Computed values

[r2SCAN+rVV10] trigonal IrGe₄(0001) on a monoclinic NbTe₂(201̄) substrate: work of interfacial separation = 0.966 J m⁻², shortest interatomic distance across the interface = 2.58 Å, work function of IrGe₄ minus that of NbTe₂ = -0.414 eV
[r2SCAN+rVV10] Cr(110) on CaF2(110) (fluorite structure): interfacial distance = 1.86 Å
[r2SCAN+rVV10] Fdd2 Sr3As4(010) on P42/mnm SnO2(101): work of interfacial separation = 1.35 J m⁻², shortest interatomic distance across the interface = 2.36 Å, interface dipole = -2.05 eV
[r2SCAN with HSE06 band edges] Mg on top of ZnSe(001) (remark: this method failed a lab check: a barrier's change between two contacts on one III–V crystal; this method failed a lab check: a barrier's change between two nitrides or other such compounds on Si or Ge): Schottky barrier Φ_n = 0.654 eV, Schottky barrier Φ_p = 1.64 eV; vs experiment: Mg on ZnSe: Schottky barrier for electrons 0.7 eV (298 K, vacuum-cleaved surface, photoresponse)
[r2SCAN+rVV10] hexagonal TaB₂(0001) on a cubic K₂SiF₆(111) substrate (remark: this method failed a lab check: work of separation): work of interfacial separation = 0.280 J m⁻²
[r2SCAN+rVV10] monoclinic Te₂O₅(100) on an orthorhombic Sn₂S₃(001) substrate: work of interfacial separation = 0.801 J m⁻², shortest interatomic distance across the interface = 1.68 Å, interface dipole = 1.81 eV
[r2SCAN+rVV10 with HSE06 band edges] trigonal SrMg₂Sb₂(0001)/hexagonal WS₂(0001) junction: valence band offset (SrMg₂Sb₂ relative to WS₂) = 1.22 eV, conduction band offset (SrMg₂Sb₂ relative to WS₂) = 1.01 eV
[r2SCAN+rVV10] Fm-3m Cu(110) on I-42d AgGaTe2(110): shortest interatomic distance across the interface = 2.44 Å, interface dipole = 0.000306 eV
[r²SCAN] IrZr–a-HfSiO₄ interface (remark: a learned potential made the glass): metal work function after separation from the dielectric = 3.12 eV, rigid work of separation = 2.38 J m⁻²
[r2SCAN+rVV10 with HSE06 band edges] Cr(110) on corundum-structured Al₂O₃(011̄2): Schottky barrier Φ_n = 3.76 eV
[r2SCAN+rVV10] hexagonal Sr₃GaN₃(0001) on a trigonal SnS₂(0001) substrate: work of interfacial separation = 0.570 J m⁻², shortest interatomic distance across the interface = 3.14 Å, interface dipole = -1.76 eV
[r²SCAN] orthorhombic TiNb₃C₄ (Cmmm, #65), (0 1 0) facet: γ_surf = 1.56 J m⁻²
[r2SCAN+rVV10] RuAl(110) on YF₃(010): interfacial distance = 2.04 Å
[r2SCAN+rVV10 with HSE06 band edges] c-BN(110) covered by orthorhombic Zr₂Se(010) (remark: this method failed a lab check: a barrier's change between two metals on one substrate): Schottky barrier Φ_n = 2.94 eV, Schottky barrier Φ_p = 2.85 eV
[r2SCAN+rVV10] rock-salt NdS(100) on a fcc Pt(100) substrate: work of interfacial separation = 3.62 J m⁻², shortest interatomic distance across the interface = 3.00 Å, work function of NdS minus that of Pt = -3.22 eV
[r2SCAN+rVV10 with HSE06 band edges] SnO/Mo₀.₇₅W₀.₂₅Se₂ vdW heterojunction (remark: this method failed a lab check: barrier for holes): valence band offset (Mo₀.₇₅W₀.₂₅Se₂ relative to SnO) = 0.648 eV
[r2SCAN+rVV10] bcc Na(110) on a tetragonal ZrSiS(001) substrate: work of interfacial separation = 0.904 J m⁻², shortest interatomic distance across the interface = 2.85 Å, work function of Na minus that of ZrSiS = -1.89 eV
[r2SCAN+rVV10] P-3m1 CaMg2Sb2(10-11) on Fm-3m MgO(100): work of interfacial separation = 0.490 J m⁻², shortest interatomic distance across the interface = 2.02 Å, interface dipole = 0.440 eV
[r2SCAN+rVV10] cubic V₃Sb(110) on an antiperovskite Ti₃InN(110) substrate: work of interfacial separation = 4.65 J m⁻², shortest interatomic distance across the interface = 2.21 Å, work function of V₃Sb minus that of Ti₃InN = 0.344 eV
[r2SCAN+rVV10] trigonal Ge₂Sb₂Te₅(0001) on a rock-salt KI(100) substrate: work of interfacial separation = 0.218 J m⁻², shortest interatomic distance across the interface = 3.87 Å, interface dipole = 0.270 eV
[r2SCAN+rVV10 with HSE06 band edges] cubic GaSb(110)/half-Heusler DyNiSb(110) junction (remark: 4f levels left out): valence band offset (GaSb relative to DyNiSb) = -0.214 eV, conduction band offset (GaSb relative to DyNiSb) = -0.0313 eV
[r²SCAN] tetragonal Ba₂HfO₄ (I4/mmm, #139): volumetric mass density = 7.34 g/cm³, energy relative to competing phases = -10 meV per atom, cohesive energy E_c = 6.54 eV per atom
[r2SCAN+rVV10] Pt(111) on HfO2(210) (polar orthorhombic hafnia structure) (remark: this method failed a lab check: a work of adhesion's change between two substrates): work of separation (WoS) = 1.57 J m⁻², effective work of adhesion min(W_sep, 2γ_metal) = 1.57 J m⁻², contact angle = 104 deg
[r2SCAN+rVV10] trigonal HfSe₂(0001) on a rhombohedral Al₂O₃(0001) substrate: work of interfacial separation = 0.437 J m⁻², shortest interatomic distance across the interface = 2.83 Å, interface dipole = -0.513 eV